Computed values

orthorhombic Au$_{2}$Tl$_{3}$Ga (space group No. 42) by PBE+D3(BJ) (remark: doubtful: it includes the strain energy of another functional's geometry) => formation energy referenced to the I4/mcm phases of AuTl$_{2}$ and AuGa$_{2}$ 48.67 meV atom⁻¹
orthorhombic AuTlGa (space group No. 74) by PBE (remark: doubtful: the cell and its end members may not have kept one structure) => formation energy referenced to the I4/mcm phases of AuTl$_{2}$ and AuGa$_{2}$ 25.91 meV atom⁻¹